Simulation summary

We ran PBEsol ΔSCF on r2SCAN+rVV10 geometries on a surface Zr atom (bonded to 6 O and 2 H, and to B of the adsorbate; 1.3 Å below the adsorbate-free surface's top heavy atom) beside reacted B2H6 (rearranged) on clean monoclinic ZrO2(-111) surface (at a coverage of 0.75/nm²) (remark: its lab check passed, but had no case like this; its calibration, in a metal, may not carry over; other products may be lower; less sure for a transition metal in a compound) and found that its core-level Zr 3d5/2 binding energy (from the vacuum level of the adsorbate-free surface, calibrated to one measured line) is 186.46 eV.